Computed values

Cl1 F3 Si1(0001) surface [R3m]
functional: r2SCAN+rVV10
E_surf: 0.11 J m-2

Mo1 O4 Sr2 [Immm]
functional: r2SCAN+U
remark: the magnetic order is undecided
largest site-resolved magnetic moment: 1.01 Bohr magnetons
magnetization: 0.00 T
absolute DOS spin polarization at E_F: 0.00 %